Simulation summary

Q: What does the study of doping limits (r2SCAN+rVV10, against HSE06's band edges) give for MgHg2Cd2Se5 (space group I-4m2)?
A: The n-type doping limit below the CBM is -0.47 eV.

Task: estimate the the study of doping limits (r2SCAN, against HSE06's band edges) result for monoclinic Cu2HgSe2SnTe2 (space group C2, No. 5).
Answer: n-type doping limit below the CBM -0.10 eV and p-type Fermi-level pinning energy above the valence-band maximum 0.00 eV